With HSE06 with PBE spin-orbit shift and PBE potential alignment, we obtain for Ga3InP3As on GaAs at −0.4% strain, cation first (remark: positive if it keeps its carrier in the second material) a valence band offset of 0.275 eV and a conduction band offset of 0.0926 eV.

With VASP (LAK), we obtain for the cation-first GaInAs<sub>2</sub>/Ga<sub>3</sub>InAs<sub>4</sub> heterojunction with Si–Si pairs at −1% substrate strain (remark: positive if it keeps its carrier in the second material) a valence band offset of 0.377 eV and a conduction band offset of -0.563 eV.

Calculations on the cation-first junction between Al<sub>3</sub>InAsSb<sub>3</sub> and underlying AlGa<sub>3</sub>Sb<sub>4</sub> held at +0% strain with VASP (LAK) (remark: positive if it keeps its carrier in the second material) yield a valence band offset of 0.317 eV and a conduction band offset of -0.128 eV.

Calculations on the MgCdTe<sub>2</sub>-on-In<sub>2</sub>AsSb stack (In<sub>2</sub>AsSb strain +0%, anion-first sequence) with HSE06 with PBE spin-orbit shift and PBE potential alignment (remark: positive if it keeps its carrier in the second material) yield a valence band offset of 0.559 eV and a conduction band offset of 1.59 eV.

Calculations on the cation-first junction between GaInSb<sub>2</sub> and underlying In<sub>2</sub>PAs held at +0.9% strain with VASP (LAK) (remark: positive if it keeps its carrier in the second material) yield a valence band offset of -1.05 eV and a conduction band offset of 0.217 eV.

Calculations on the cation-first junction between Al<sub>4</sub>AsSb<sub>3</sub> and underlying GaSb held at +0.9% strain with our DFT code (LDA) (remark: positive if it keeps its carrier in the second material) yield a valence band offset of 0.446 eV and a conduction band offset of 0.417 eV.

Calculations on InP on GaIn3As4 at −1.7% strain, cation first with HSE06 with PBE spin-orbit shift and PBE potential alignment (remark: positive if it keeps its carrier in the second material) yield a valence band offset of 0.444 eV and a conduction band offset of 0.482 eV.

With VASP (PBE), we obtain for GaInAsSb on Ga3InAs4 at −0.5% strain, cation first (remark: positive if it keeps its carrier in the second material) a valence band offset of -0.557 eV and a conduction band offset of -0.0565 eV.